{"compound": "V_O near the a-SiO2/a-InGaZnO4 interface", "system": "5.9 Å into the amorphous SiO2 from interface 2, total charge 0, reaction: Si-Si + H2O → Si-OH + H-Si", "method": "RPBE", "remark": "one path at one site in one model; not checked against measurements", "barrier for the forward reaction [eV]": 2.00, "energy of the transition state relative to the final state [eV]": 1.46, "total-energy change from initial to final state [eV]": 0.54}
{"compound": "a Si dangling bond (backed by two C and one N) near the interface of nitrided SiO2 on 4H-SiC(11-20)", "system": "0.6 Å into the 4H-SiC from interface 1, total charge 0, reaction: Si• + H2 → Si-H + H", "method": "r2SCAN+rVV10", "remark": "one path at one site in one model; a doubtful saddle; no saddle lies above both ends; the same calculation in HSE06 missed its lab check", "barrier for the forward reaction [eV]": 0.54, "energy of the transition state relative to the final state [eV]": 0.00}
{"compound": "a Si dangling bond (backed by one Ge, one O and one Si) near the interface of HfO2/SiO2 on Si0.75Ge0.25(001) strained to Si", "system": "0.6 Å into the Si0.75Ge0.25 from interface 1, the upper (001) face of Si0.75Ge0.25 against SiO2, total charge 0, reaction: Si-H → bare Si + H in a nearby bond", "method": "HISS", "remark": "one path at one site in one model; the same calculation in HSE06 missed its lab check", "barrier for the forward reaction [eV]": 3.48, "energy of the transition state relative to the final state [eV]": 0.95, "total-energy change from initial to final state [eV]": 2.53}
{"compound": "Si DB with N_2O backbonding near the Si4O5N2/Si(001) interface", "system": "4.1 Å into the amorphous Si4O5N2 from interface 1, total charge 0, reaction: Si-H + H′2 → Si-H′ + HH′", "method": "r²SCAN", "remark": "one path at one site in one model; not checked against measurements", "barrier for the forward reaction [eV]": 1.91, "energy of the transition state relative to the final state [eV]": 3.02, "total-energy change from initial to final state [eV]": -1.10}